Computed values

## tetragonal strontium aluminum niobate (Sr2AlNbO6) (space group P4/mmm), biaxial ε_∥ = -0.8%, (001) plane
LDA results
lattice parameter a: 3.858 Å
lattice parameter c: 7.740 Å
mass per unit volume: 5.638 g/cc
average nearest-neighbor distance: 2.053 Å
relative change in the (001) interplanar spacing: 0.541 %